Simulation summary

[r2SCAN+rVV10] HfPtSe4 (P2/m): computed minimum direct band gap = 0.777 eV
[HSE06@PBE] ordered Cd0.5Zn0.5S (P3m1): computed minimum direct band gap = 2.444 eV
[HSE06@PBE] ordered W0.25Mo0.75Se2 (Pmm2), +0.75% [100] uniaxial strain: computed minimum direct band gap = 1.545 eV
[PBE0@PBE] SnSi11 (Cm), -2.25% uniaxial strain along [001], other dimensions held: computed minimum direct band gap = 1.651 eV
[DFT-LDA] 2H-tungsten diselenide, (0001) plane strained biaxially by -1%: computed minimum direct band gap = 1.687 eV; vs experimental value: unstrained WSe2 (2H, P63/mmc): smallest direct gap = 1.73 eV
[r2SCAN+rVV10] ordered Sn0.5Ge0.5F4 (C2/m), +2% [010] uniaxial strain: computed minimum direct band gap = 4.403 eV
[GW (G0W0@PBE)] ordered Sc0.5In0.5N (R-3m): computed minimum direct band gap = 3.324 eV
[PBE+D3(BJ)] ordered In0.75Ga0.25Se (P3m1), (0001) plane strained biaxially by +1% (remark: doubtful: the gap is so narrow that the bands may be crossed or inverted): computed minimum direct band gap = 0.140 eV